{"compound": "HfTiSi4", "space_group": "Amm2", "system": "(010) in-plane biaxial strain of -3.6%", "method": "PBE", "density of states within about 0.2 eV of the Fermi energy [states/eV per atom]": 0.270, "average in-plane stress (σ_xx + σ_yy)/2 (tensile > 0) [GPa]": -9.391}
{"compound": "PdAuSn8", "space_group": "C222", "method": "RPBE", "remark": "doubtful", "density of states within about 0.2 eV of the Fermi energy [states/eV per atom]": 0.433}
{"compound": "Ti3NbB4", "space_group": "Pm", "method": "PBEsol", "density of states within about 0.2 eV of the Fermi energy [states/eV per atom]": 0.468}
{"compound": "Co3PdPt3", "space_group": "R3", "system": "cell parameters taken from Co3PdNi3", "method": "revPBE", "density of states within about 0.2 eV of the Fermi energy [states/eV per atom]": 0.931, "electron spin polarization in an energy window around E_F [%]": -41.69, "maximum local spin moment [μ_B]": 1.751}
{"compound": "Al2NP", "space_group": "P-3m1", "method": "rSCAN", "density of states within about 0.2 eV of the Fermi energy [states/eV per atom]": 0.277, "mean carrier speed at the Fermi energy [10⁵ m/s]": 10.37}
{"compound": "Pt3PdGeSi3", "space_group": "Pm", "method": "optB88-vdW", "density of states within about 0.2 eV of the Fermi energy [states/eV per atom]": 0.266}
{"compound": "Ge3C", "space_group": "P63mc", "system": "+2.25% biaxial strain in the (0001) plane", "method": "PBE", "density of states within about 0.2 eV of the Fermi energy [states/eV per atom]": 0.135, "strain-induced change in total energy [meV per atom]": 8.847, "average in-plane stress (σ_xx + σ_yy)/2 (tensile > 0) [GPa]": 3.717}
{"compound": "CrB4", "space_group": "Immm", "system": "(010) biaxial strain, ε_∥ = +3%, ε_⊥ = 0", "method": "PBEsol", "density of states within about 0.2 eV of the Fermi energy [states/eV per atom]": 0.121, "strain-induced change in total energy [meV per atom]": 31.17, "average in-plane stress (σ_xx + σ_yy)/2 (tensile > 0) [GPa]": 22.06}